First-principles data

r²SCAN+rVV10 predicts that a free-standing (101) film of 4 cation layers cut from polar orthorhombic (Pca21) Hf0.5Zr0.5O2 (polar axis c, Hf and Zr in alternate planes, with 1 × (OH⁻ added on the positive face and H⁺ added on the negative face) per 37 Å² cell) (remark: not checked against measurements) has a distance between cation planes 1 and 2, counting from the positively polarised side of 1.596 angstrom, a distance between cation planes 2 and 3, counting from the positively polarised side of 1.976 angstrom and a distance between cation planes 3 and 4, counting from the positively polarised side of 1.563 angstrom.

r²SCAN+rVV10 predicts that a free-standing (100) slab of polar orthorhombic (Pca21) HfO2 with 6 cation layers (polar axis ∥ c, double-sided H2O adsorption at 4 per 25 Å² per face) (remark: not checked against measurements) has an out-of-plane distance between metal-ion layers 1 and 2, numbered from each free surface and averaged over the two of 2.614 angstrom, an out-of-plane distance between metal-ion layers 2 and 3, numbered from each free surface and averaged over the two of 2.611 angstrom and an out-of-plane distance between metal-ion layers 3 and 4, numbered from each free surface and averaged over the two of 2.612 angstrom.

r²SCAN+rVV10 gives a free-standing (100) film of 8 cation layers cut from polar orthorhombic (Pca21) ZrO2 (polar axis c, with 2 × (O replaced by 2 F) on each face per 26 Å² cell) (remark: not checked against measurements) an out-of-plane distance between metal-ion layers 1 and 2, numbered from each free surface and averaged over the two of 2.662 angstrom, an out-of-plane distance between metal-ion layers 2 and 3, numbered from each free surface and averaged over the two of 2.635 angstrom, an out-of-plane distance between metal-ion layers 3 and 4, numbered from each free surface and averaged over the two of 2.635 angstrom and an out-of-plane distance between metal-ion layers 4 and 5, numbered from each free surface and averaged over the two of 2.635 angstrom.